DFT results

Within r2SCAN, MgHg4STe4 in I-4m2 (at 4.5 GPa) is found to have a volumetric strain of -8.322 %.
ordered ZnS0.5Se0.5 in P-4m2 (at a pressure of 3 GPa) was studied in HSE06, where its volumetric strain equals -3.949 %.
GaSF in R3m (at a pressure of 6 GPa) was studied in HSE06+D3, where its volumetric strain equals -12.25 %.
Within r2SCAN, barium palladium germanide (BaPdGe3) in I4mm (at a pressure of 1 GPa) is found to have a volumetric strain of -1.297 %.